ωB97M-V//ωB97X-D3(BJ) predicts that the gas-phase dissociation GeMe3I⁺ → GeMe3⁺ + I (remark: not checked against measurements) has a ΔE$_{diss}$(0 K) of 0.73 eV. ωB97M-V//ωB97X-D3(BJ) gives the gas-phase dissociation Ta(NEt)Cl3⁻ → TaCl3⁻ + NEt (remark: not checked against measurements; a ground state's spin is unsure) a ΔE$_{diss}$(0 K) of 5.91 eV. ωB97M-V//ωB97X-D3(BJ) predicts that the gas-phase dissociation Al(O2CH)3⁻ (rearranged) → Al(O2CH)2 + O2CH⁻ (remark: not checked against measurements; the ion is at best metastable) has a ΔE$_{diss}$(0 K) of 2.53 eV. ωB97M-V//ωB97X-D3(BJ) gives the gas-phase dissociation Ta(vinyl)F4⁻ → TaF4 + C2H3⁻ (remark: not checked against measurements) a ΔE$_{diss}$(0 K) of 3.91 eV.